First-principles data

Si(100)-(2×1)-H phase with all dimers doubly occupied as H–Si–Si–H, band of the C-H stretch of CH2 bonded to C and N (the lower in wavenumber of 2 such; 2 modes per cell) at the reacting site after the step Si-H* + Hf(NEtMe)4 → Si-Hf(NEtMe)3* + HNEtMe, 1.2 nm² supercell by DFT (PBEsol) (remark: the product may have lower forms) => mean length of the stretching bonds 1.113 Å
amorphous SiO2 slab terminated with 2.1 O-Si(CH3)3 and 2.1 OH per nm² of surface, band of the antisymmetric Si-O stretch of O bonded to two Si (the 2nd highest in wavenumber of 3 such; one mode per cell), 1.5 nm² supercell by rev-vdW-DF2 (remark: one small patch, and a learned potential made the glass) => mean length of the stretching bonds 1.635 Å
β-Si3N4(0001) with surface densities of 6.0 nm⁻² for NH2 and 6.0 nm⁻² for NH, band of the symmetric N-H stretch of weakly hydrogen-bonded NH2 bonded to Si (2 modes per cell) at the reacting site before the step N-H* + SiMe3Cl → N-SiMe3* + HCl, 1.5 nm² supercell by r2SCAN+rVV10 => mean length of the stretching bonds 1.011 Å, Cartesian force constant between the bond's two atoms (along the bond) 41.8 eV/Å², hydrogen-bond length from H to N 2.24 Å